Simulation summary

Crystal	Symmetry	Case	Theory	Remark	Result
an extra Ru atom in amorphous AlN	-	mean over cells' lowest sites	r2SCAN	not checked against measurements; a learned potential made the glass	ε(+/2+) − E$_v$ 0.56 eV; ε(0/+) − E$_v$ 1.03 eV; ε(−/0) − E$_v$ 1.83 eV
zinc(II) oxide (ZnO)	-	O-site P, neutral defect, S = 1/2, directionally averaged	HSE06 (partly with r2SCAN force constants) + T-matrix and Boltzmann transport	the same calculation in r2SCAN missed its lab check; leaves out scattering by the defect's spin or reorientation; the change in the bonds probably reaches beyond the atoms calculated	critical defect concentration for a 10% drop in κ$_L$ at room temperature 7.8e+18 per cm³; critical defect concentration for a 50% drop in κ$_L$ at room temperature 1.3e+20 per cm³
isolated Al$_2$O$_3$(100) slab of 6 cation layers built from the θ phase (C2/m)	-	planes indexed in a 11.8 × 2.9 × 5.6 Å lattice, (2×1) surface mesh, loading of 2 H$_2$O/33 Å² on each face	r2SCAN+rVV10	not checked against measurements	relative energy (bulk R$\bar{3}$c corundum plus free H$_2$O at 0 K taken as zero) 98.6 meV per cation; energy of the crystal that it was cut from relative to the bulk α (corundum, R-3c) phase 76.9 meV per cation
clean Cu(111)	-	isopropoxodimethylaluminium adsorbed on a full inhibitor layer of acetic acid (bound by AcOH → C2H3O2* + ½ H2; 6.7 per nm²), less one molecule per cell,, 1.48 nm² surface unit cell, gas-phase pressure of 10 Pa	transition-state theory on optB88-vdW//r2SCAN+rVV10	not checked against measurements; with estimated vibrations	log10 of the equilibrium fractional coverage of the molecular (non-dissociated) precursor state at 250 °C, ignoring its reactions -2.8
SiO$_2$(101) (α-cristobalite, 4.9 single silanols/nm²)	-	band of the antisymmetric Si-O stretch of O bonded to two Si (one mode per cell) at the reacting site after the step O-H* + Si(nPr)(OMe)3 → O-Si(nPr)(OMe)2* + MeOH, supercell cross-section 1.6 nm²	PBEsol	not checked against measurements; the product may have lower forms; rough, from few k-points	IR intensity per cell summed over both in-plane directions 19 km/mol
MoCl5 adsorbed on bare cubic TaN(100), distorted	-	coverage 0.65 per nm², intact	vdW-DF2	the same calculation in r2SCAN+rVV10 missed its lab check; the thin slab distorts; the surface is metastable, as it has a lower form	adsorption energy E$_{ads}$ (negative = exothermic) -6.16 eV
In-Ga-Zn oxide (amorphous, 4:2:3 metal atomic ratio)	-	In atom (bonded to 5 O; 3.25 Å from the defect) at interstitial H (charge +1; as a hydroxyl; nearest metals Zn at 2.2 Å, Zn at 2.6 Å, In at 2.6 Å, In at 2.7 Å and In at 2.8 Å)	r2SCAN	not checked against measurements; a learned potential made the glass; without the cell's charged background, about 0.2 eV higher per unit of positive charge; with the core hole its sign may differ	In 1s XPS binding energy shift (initial-state approximation) referenced to the mean of all In sites in the defect-free film 0.44 eV; In 1s binding energy shift in the initial-state approximation, relative to the same atom without the defect -0.20 eV
an isolated pair of neutral Be and Bi atoms	-	lowest electronic state found, head-on collision, by centre-of-mass energy	scalar-relativistic CCSD(T)	not checked against measurements	distance of closest approach at 300 eV 0.629 Å; distance of closest approach at 1000 eV 0.4107 Å
gas-phase ion-pair formation e⁻ + MoCl2(PMe3)2 → MoCl(PMe3)2⁺ + Cl⁻ + e⁻	-	-	PBE0-D3(BJ)//ωB97X-D3(BJ)	not checked against measurements; a ground state's spin is unsure	thermodynamic threshold energy at 0 K 6.15 eV
low-density a-InGaZnO$_4$ model with ρ = 5.24 g·cm⁻³	-	In atom (bonded to 4 O; to 5 O without the defect; 3.79 Å from the defect) at an O vacancy holding one H (charge +1; as H on metal; the missing O was bonded to 1 In, 1 Ga and 1 Zn; nearest metals Ga at 1.6 Å, Zn at 2.1 Å, In at 2.5 Å, Zn at 3.0 Å and In at 3.6 Å)	LAK on r2SCAN geometries	such values missed their lab check, which had only other elements; a learned potential made the glass	¹¹⁵In quadrupolar coupling constant C_Q 212 MHz
cubic nickel monoaluminide (NiAl)	Pm$\bar{3}$m	vacancy-mediated migration of Ti, substituting for Al, as a complex with a vacant Al site	PBEsol on r2SCAN geometries	not checked against measurements; an upper bound; activation energies built on it missed their lab check	3D migration barrier 2.01 eV; energy of the highest solute–vacancy exchange transition state above the lowest-energy solute–vacancy pair 1.89 eV
β-gallium(III) oxide	C2/m	O-site As, charge 0, spin 1/2, on the O site with 3 Ga at a mean 1.91 Å, about Cs symmetry, nucleus: Ga with 4 O at 1.84 to 1.87 Å, 3.02 Å from the atom with the most spin, mean of 2 alike	r2SCAN on HSE06 geometries	this charge is never the stable one; the isotropic part lacks core polarization; in a test radical the isotropic part was over 25% off the all-electron value	gallium-69 contact hyperfine constant -31.3 MHz; Ga-69 dipolar hyperfine constant A$_{dip}$ (A∥ = A$_{iso}$ + 2A_dip) 1.60 MHz
gaseous [ZnBr2]2	-	name: zinc dibromide dimer	ωB97X-D3(BJ)	-	Zn–Zn separation 3.175 Å; shortest zinc–bromine distance 2.247 Å
Cu$_2$O(100) with 5.6 bridging OH per 100 Å² (model for the native oxide on copper)	-	trimethylaluminium adsorbed, simulation cell cross-section 1.43 nm²	transition-state theory on rev-vdW-DF2//r2SCAN+rVV10	not checked against measurements	activation energy of non-dissociative desorption at 250 °C (Arrhenius) 1.06 eV; base-10 logarithm of the rate constant for desorption of the intact molecule in s⁻¹ at 150 °C 5.3; base-10 logarithm of the rate constant for desorption of the intact molecule in s⁻¹ at 250 °C 7.8; base-10 logarithm of the rate constant for desorption of the intact molecule in s⁻¹ at 350 °C 9.4; base-10 logarithm of the rate constant for desorption of the intact molecule in s⁻¹ at 450 °C 10.5
dissociative ionization of gas-phase IrO$_4$ by electron impact to give IrO$_3$⁺ + O + 2e⁻	-	-	CCSD(T)//ωB97X-D3(BJ)	not checked against measurements; some of this molecule's thresholds have a large triples correction	thermodynamic threshold energy at 0 K 12.76 eV
Ni at the coincidence interface of Rh(111) with β-Si3N4(0001)	-	one solute atom per 1.56 nm², matched at 25:3 surface cells, rotated by 30°, Si3N4 strained by 2% and 2%	r2SCAN	this method missed its lab check; an idealized interface, with no sites tried inside the Si3N4; the host has moments that may be an artifact; includes a transfer of charge that parted faces wouldn't have	Rice-Wang change in work of separation per solute atom, solute on the Si$_3$N$_4$ fracture surface (negative if embrittling) 0.79 eV; change in work of separation per unit area, solute on the Si$_3$N$_4$ fracture surface 0.08 J/m²
Zn(C$_2$H$_5$) adsorbed on the Ru(0001) surface	-	-	rev-vdW-DF2	-	smallest bond length between Zn of the adsorbate and Ru of the surface 2.67 Å; Zn–C bond distance in the adsorbate 1.98 Å; C–H bond distance in the adsorbate 1.10 Å; d_C–C of the adsorbed species 1.53 Å
SiH2(NMe2)2 adsorbed on bare anatase TiO2(101)	-	coverage 0.86 per nm², intact	r2SCAN+rVV10	partly dissociated, with a bond stretched by over 18%	shortest N_ads–Ti_surf bond distance 2.16 Å; shortest Si_ads–O_surf bond distance 1.67 Å; largest Si-N bond length change upon adsorption 0.314 Å; largest C-N bond length change upon adsorption 0.035 Å; largest Si-H bond length change upon adsorption -0.021 Å
additional F atom in a-W$_2$N	-	in one cell, at the highest saddle of the easiest endless path, with nearby atoms W 2.06, W 2.08, W 2.26, W 2.51 Å away, without zero-point energy	r2SCAN	not checked against measurements; a cell of the glass isn't fully settled; a most stable site has a host atom moved to another place, and a lower one may have been missed; for H in metallic glasses such barriers are mostly above the measured ones; a learned potential made the glass	E$_a$,diff 2.78 eV
gas-phase dissociation n-Si4H10⁺ → SiH3SiHSiH2SiH3⁺ + H	-	parent molecule: tetrasilane	ωB97M-V//ωB97X-D3(BJ)	not checked against measurements	ΔE$_{diss}$(0 K) 1.50 eV
single Cu atom on suspended single-layer 1H-WS$_2$ with one V_S in the top face	-	-	r2SCAN+rVV10	this method missed its lab check	E$_b$ at the lowest-energy site, relative to the free atom (positive = bound) 3.11 eV; transition-state energy for penetration relative to the free atom 2.46 eV; energy of the Cu atom at its global minimum site, bulk Cu as reference 1.03 eV; transition-state energy of through-layer migration, bulk copper as reference 6.60 eV; energy at the most stable site relative to an adatom on the pristine sheet -1.66 eV; E$_{TS}$ for penetration vs. adatom on the pristine sheet 3.91 eV
amorphous Ga-Zn oxide (Ga:Zn = 1:1)	-	O atom (bonded to 3 Ga at 1.85 to 2.01 Å), defect-free, quenched sample 2	r2SCAN with semicore states	such values missed their lab check; a learned potential made the glass	NQCC C_Q for ¹⁷O 6.08 MHz
substitutional Ga at the Al site 2.1 Å below the Al/Ru-terminated RuAl(110) surface	-	-	r2SCAN+rVV10 on rescaled rev-vdW-DF2 geometries	the same calculation in rev-vdW-DF2 missed its lab check on pure metals; the slab may have a lower magnetic state	substitution energy of Ga for Al (Ga referenced to gas-phase GaH$_3$ minus 3/2 H$_2$, Al to solid Al) -0.83 eV; energy change on moving the impurity to this site from an equivalent site 4.2 Å below the surface 0.03 eV
gas-phase dissociative electron attachment e⁻ + PhSH → Ph + SH⁻	-	parent molecule: benzenethiol	PBE0-D3(BJ)//ωB97X-D3(BJ)	not checked against measurements	thermodynamic threshold energy at 0 K 1.49 eV